Task: estimate the r2SCAN+rVV10 result for HCOOH adsorbed on the clean β-Si₃N₄(0001) surface (molecularly adsorbed at 0.67 per nm²) (remark: the surface is metastable, as it has a lower form; at best metastable, as a reacted form is lower in r2SCAN+rVV10).
Answer: shortest bond from adsorbate O to surface Si 1.65 Å, shortest bond from adsorbate C to surface N 1.52 Å, shortest hydrogen bond (O-H···N, from the adsorbate's H to the acceptor) 2.35 Å, largest change in C-O bond length on adsorption 0.183 Å, largest change in C-H bond length on adsorption -0.005 Å and largest change in O-H bond length on adsorption 0.005 Å

Task: estimate the rev-vdW-DF2 result for O₂ adsorbed on the O-precovered (12.9 nm⁻²), Si-terminated (112) surface of tetragonal WSi₂ (in-plane cell area 1.24 nm²) (remark: the surface itself rearranges; the layer rearranges into a higher form than its reference, and a lower one may exist; it may split as it lands; may include a further rebuilding of the surface).
Answer: shortest bond from adsorbate O to surface Si 1.76 Å and O-O bond length within the adsorbate 1.49 Å